Simulation summary

When ordered Sr0.75Ca0.25O [Pm-3m, no. 221] is calculated with OFR2, the E_f is -2.84 eV/atom.

We ran MACE-MPA-0 (machine-learned potential) on Sc6CuAuIn4 [I4/mmm, no. 139] (ε_biax = -1.5% in the (001) plane) and found that its elastic strain energy is 1.633 meV per atom and its direction-averaged in-plane stress σip (positive for tension) is -0.850 GPa.